{"formula": "gas-phase reaction Si(CH3)2(N(CH3)2)2 + SiH3OH → Si(CH3)2(OSiH3)(N(CH3)2) + HN(CH3)2", "case": "second reactant: a molecular model of a lone silanol, in its smallest model; surface modeled: silica", "xc": "r2SCAN-D4//ωB97X-D3(BJ)", "remark": "not checked against measurements; part of the path wasn't followed, so the barrier may be higher", "enthalpy barrier at 298 K with respect to the free reactants on the singlet potential energy surface [kJ/mol]": 38.9}
{"formula": "gas-phase reaction ZnH(OiPr) → ZnH(OH) + propene", "xc": "ωB97M(2)//PBE0-D3(BJ)", "remark": "not checked against measurements", "Δ‡H at 298 K (one step) [kJ/mol]": 254.7}
{"formula": "gas-phase reaction Al(CH3CH(CH2)CH3)I2 → Al(CH3)I2 + CH3CHCH2", "xc": "rev-vdW-DF2//PBE0-D3(BJ)", "remark": "the same calculation in ωB97M-V missed its lab check on main-group barriers", "one-step enthalpy of activation, 298 K [kJ/mol]": 135.8}
{"formula": "gas-phase reaction ZnMe(vinyl) → ZnHMe + C2H2", "xc": "ωB97M-V//PBE0-D3(BJ)", "remark": "not checked against measurements", "Δ‡H at 298 K (one step) [kJ/mol]": 237.1, "activation Gibbs energy ΔG‡ at 298 K and 1 bar for a single step [kJ/mol]": 238, "activation Gibbs energy ΔG‡ at 500 K and 1 bar for a single step [kJ/mol]": 238, "activation Gibbs energy ΔG‡ at 700 K and 1 bar for a single step [kJ/mol]": 237}
{"formula": "homogeneous gas-phase silylation step GeCl4 + SiHCl3 → GeCl3SiCl3 + HCl", "xc": "PW6B95-D3(BJ)//ωB97X-D3(BJ)", "remark": "not checked against measurements", "enthalpy barrier at 298 K with respect to the free reactants on the singlet potential energy surface [kJ/mol]": 252.6}
{"formula": "gas-phase reaction SbMe3 + H2O → SbMe2(OH) + CH4", "xc": "r2SCAN-D4//PBE0-D3(BJ)", "remark": "not checked against measurements; the barrier from the reactants' complex may be much higher", "ΔH‡ (298 K), one step, relative to separated reactants [kJ/mol]": 155.3}
{"formula": "bimolecular gas-phase exchange MoF6 + BH3 → MoHF5 + BH2F", "xc": "ωB97M-V//ωB97X-D3(BJ)", "remark": "not checked against measurements", "enthalpy barrier at 298 K with respect to the free reactants on the singlet potential energy surface [kJ/mol]": 23.5}
{"formula": "gas-phase protolysis Rh(C2H4)2Cp + HI → Rh(C2H4)2I + CpH", "xc": "r2SCAN-D4//ωB97X-D3(BJ)", "remark": "the same calculation in ωB97M-V missed its lab check on activation energies; the saddle lies below the separated products", "enthalpy barrier at 298 K with respect to the free reactants on the singlet potential energy surface [kJ/mol]": 45.7}